Calculated properties

HSE06 hybrid DFT run on ordered In0.4Ga0.6P0.8As0.2 (space group #8), (010) face, thickness t = 6.0 Å finished: electron affinity χ = 4.6 eV
r2SCAN meta-GGA run on ordered Ba0.5Sr0.5Ge (space group #26), rubidium substitutional on barium, 1 in every 8 substituted finished: lattice parameter a = 4.216 Å, unit-cell parameter b = 6.359 Å, cell length c = 9.220 Å, average distance from the dopant site to its 15 nearest neighbors = 3.811 Å, volume change per atom = 0.415 %
BEEF-vdW run on S3Ti2 (space group #163) finished: density of states within about 0.4 eV of the Fermi energy = 0.616 states/eV per atom
HSE06 hybrid DFT run on InN (space group F-43m) finished: calculated largest energy gap near the Fermi level = 0.503 eV, calculated energy separation between the highest filled and lowest empty states = 0.503 eV; vs experimental value: band gap 0.61 eV (zincblende, direct)
PET-MAD-S 1.6 (machine-learned potential) run on Ca3N3Ta (space group #63) finished: K_0 = 83 GPa
r2SCAN meta-GGA run on GaInO4Zn (space group #160), lithium substitutional on gallium, 1 in every 7 substituted finished: lattice parameter a = 3.322 Å, cell length c = 25.49 Å, average distance from the dopant site to its 5 nearest neighbors = 2.048 Å, volume change per atom = -0.345 %
DFT (PBEsol) run on delta-Al3Ni2, (11-20) face, thickness t = 8.0 Å finished: surface energy per unit area = 1.9 J/m2
DFT (PBEsol) run on HfTiO4 (space group P2/c) (remark: doubtful: the cells may differ in a second way, such as a distortion that only some of them made, so their differences needn't come from the stated change) finished: electron effective mass m* = 2.03 m0
r2SCAN meta-GGA run on CaGa2Sn (space group #62), (100) face, thickness t = 10.7 Å finished: calculated band gap = 0.0 eV
PBEsol+DMFT run on Te6VZr2 (space group #12) finished: calculated band gap = 0.0 eV
DFT (PBEsol) run on AsCs2Te3 (space group #14), neutral cesium interstitial, 24-atom cell, chemical potentials of the pure elements finished: formation energy E_f = -0.2 eV
DFT (PBEsol) run on Ca5Pd2 (space group #2), titanium substitutional on calcium (4-fold site), 1 in every 20 substituted finished: density of states within about 0.4 eV of the Fermi energy = 0.745 states/eV per atom
HSE06 hybrid DFT run on BiClO2Sr (space group #11), (010) face, thickness t = 4.2 Å finished: surface energy per unit area = 0.4 J/m2
DFT (PBEsol) run on LaRu2Si2Y (space group #99), zirconium substitutional on yttrium, 1 in every 4 substituted finished: ΔE_sub = 0.5 eV
DFT (PBEsol) run on Y4Ag (space group I4/mmm), (101) surface, 3.5 Å film finished: surface energy per unit area = 1.2 J/m2
HSE06 hybrid DFT run on ordered Mg0.125Cd0.5Zn0.375O (space group #156), neutral cadmium interstitial, 48-atom cell, chemical potentials of the pure elements (remark: doubtful: it includes the strain energy of another functional's geometry) finished: formation energy E_f = 3.1 eV